First-principles data

Task: estimate the PBEsol on rescaled r²SCAN geometries result for Brᵢ diffusion in molybdenum mononitride (Pnma, #62) (resting state: Br_N + kicked-out N) (remark: not checked against measurements; the small cell strains the interstitial, raising its energy; the small cell strains the saddle, raising its energy; one hop wasn't confirmed by a DFT saddle, so a barrier may be higher; a lower path may have been missed).
Answer: activation barrier for 3D migration neglecting zero-point vibrational energy 5.16 eV and 3D diffusion barrier with r2SCAN zero-point correction 5.15 eV